DFT results

Within GGA-PBEsol, the (010) surface of Fe2Co2Al7 [C2/m] (11.1 Å film) is found to have an average DOS within approximately ±0.2 eV of the Fermi level of 0.650 states/eV per atom, a spin polarization around the Fermi energy of -6.77 % and a largest local magnetic moment (spin contribution) of 1.173 μB.
The (0001) surface of Co2Si3 [P-3m1] (9.3 Å film) was studied in SevenNet-l3i5 (machine-learned potential), where its surface energy σ equals 1.2 J m-2.
Within HSE06, Au8Pd4Ca [C2/m] is found to have an average DOS within approximately ±0.4 eV of the Fermi level of 0.256 states/eV per atom.
Within HSE06, the neutral Cd self-interstitial in Cd2STe [I-42d] (40-atom cell) is found to have a maximum displacement of a host atom from its unrelaxed position of 0.300 Å.
Within r²SCAN, the (110) surface of Y3Cu4Zn2 [C2/m] (15.5 Å film) is found to have a surface energy σ of 1.3 J m-2.
Within r²SCAN, a neutral Hg-on-Ba antisite in BiHgBaRb [F-43m] (32-atom cell) is found to have an average outward displacement of the defect's nearest neighbors of -0.224 Å and a maximum displacement of a host atom from its unrelaxed position of 0.381 Å.
Within r²SCAN0, a neutral Mg vacancy defect (site 2 of 3) in Mg3S2Se [Cc] (72-atom cell) is found to have a computed largest gap near E_F of 2.822 eV, a M_tot per cell of 2 μB and a largest local magnetic moment (spin contribution) of 0.489 μB.
Al2Si2O7 [P21/c] was studied in HSE06, where its computed largest gap near E_F equals 7.096 eV and its computed E_LUMO − E_HOMO equals 7.096 eV.
IrCs2Cl4Br2(100) [I4/mmm] (3.7 Å film) was studied in GGA-PBEsol, where its average DOS within approximately ±0.2 eV of the Fermi level equals 0.965 states/eV per atom, its spin polarization around the Fermi energy equals -82.38 % and its largest local magnetic moment (spin contribution) equals 0.542 μB.
Within HSE06, Cu8Au7V [I4/mmm] (middle pair) (remark: doubtful: it includes the strain energy of another functional's geometry) is found to have a pair binding energy (negative = bound) of -0.188 eV.
Within HSE06, a neutral Ta vacancy in TiTaRu6 [P4/mmm] (32-atom cell) is found to have an average DOS within approximately ±0.4 eV of the Fermi level of 0.912 states/eV per atom.
Substitutional Na on the In site in φ-In2Ag (1 in 16) was studied in GGA-PBEsol, where its energy of substitution equals -0.2 eV.